Q: What does r2SCAN+rVV10 give for Ni<sub>2</sub>Ag<sub>5</sub> in C2/m, no. 12?
A: The V/N is 15.0 Å^3/atom.

Q: What does r2SCAN give for B1 gallium nitride (uniaxial strain ε = +1% along [001])?
A: The strain energy per atom is 0.733 meV per atom and the uniaxial stress (+ tensile, − compressive) is 2.465 GPa.

Task: estimate the r2SCAN result for AgIn<sub>2</sub> in Fm-3m, no. 225.
Answer: heat of formation -0.06 eV atom⁻¹

Task: estimate the HSE06 result for gamma-nickel orthosilicate (+3% (111) biaxial strain, out-of-plane dimension fixed).
Answer: magnetization M 0.57 μB/atom

Task: estimate the HSE06+D3(BJ) result for In2Sb2SeSTe4 in Cm.
Answer: electron effective mass m* 0.24 m0

Q: What does r2SCAN give for InGa5AlSb7 in R3m?
A: The lowest ω<sub>opt</sub>(Γ) (< 0 if imaginary) is 26.10 cm⁻¹, the lattice thermal conductivity at 300 K, averaged over x, y and z is 17.57 W m-1 K-1, the lattice thermal conductivity perpendicular to the c axis at 300 K is 19.83 W m-1 K-1, the κ<sub>ph</sub> ∥ c at 300 K is 13.04 W m-1 K-1 and the directionally averaged lattice thermal conductivity at 300 K without isotope scattering is 17.84 W m-1 K-1.

Q: What does PBEsol give for CsInS<sub>2</sub> in R-3m, no. 166?
A: The total (electronic + ionic) dielectric constant is 14.1.

Task: estimate the r2SCAN+D3(BJ) result for tetraarsenic triselenide (As<sub>4</sub>Se<sub>3</sub>) in R-3m, no. 166 (at p = 1.5 GPa).
Answer: lowest ω<sub>opt</sub>(Γ) (< 0 if imaginary) 31.04 cm⁻¹

Q: What does PET-MAD-S 1.6 (machine-learned potential) give for AgAuAl<sub>2</sub>S<sub>4</sub> in I-4, no. 82?
A: The V/N is 21.1 Å^3/atom.

Q: What does rVV10 give for Mo<sub>2</sub>WTiSi<sub>4</sub> in Pmm2, no. 25 (remark: doubtful: it includes the strain energy of another functional's geometry)?
A: The heat of formation is -0.15 eV atom⁻¹.

Task: estimate the r2SCAN result for alpha-magnesium sulfate.
Answer: calculated min. direct gap 6.732 eV

Task: estimate the HSE06 result for CoPt<sub>3</sub> in C2/m, no. 12 (+3.6% (001) biaxial strain, out-of-plane dimension fixed).
Answer: lowest ω<sub>opt</sub>(Γ) (< 0 if imaginary) 70.48 cm⁻¹

Task: estimate the PET-OMat-S (machine-learned potential) result for HfPtGa in P-6m2, no. 187.
Answer: Hill shear modulus 45.78 GPa, Young's modulus (Voigt–Reuss–Hill average) 123.3 GPa, C<sub>11</sub> 257.6 GPa, C<sub>12</sub> 155.1 GPa, C<sub>13</sub> 102.9 GPa and C<sub>33</sub> 118.4 GPa

Q: What does rSCAN give for YScTe in P4/nmm, no. 129?
A: The calculated band gap is 0.00 eV.

Q: What does rev-vdW-DF2 give for Pd<sub>2</sub>Ni<sub>4</sub>ZnCd<sub>5</sub> in I4/mmm, no. 139 (remark: doubtful: it includes the strain energy of another functional's geometry)?
A: The heat of formation is -0.13 eV atom⁻¹.

Task: estimate the PBEsol result for NaScMnCl<sub>6</sub> in P312, no. 149 (remark: doubtful).
Answer: electron effective mass m* 2.41 m0